| compound | case | functional | In-Sb distance (bond to the leaving group) [Å] |
|---|---|---|---|
| the second intermediate in the aqueous oxidation of the In-Sb bond of In(OH)2(H2O)-SbH2 (a cluster model of InSb) by Br2 | 3 further explicit waters, etchant at 1 mol/L, multistep oxidation; at this point: with the bond whole and no new group other than water on the metal after the oxidant has split | B3LYP-D4/C-PCM | 3.133 |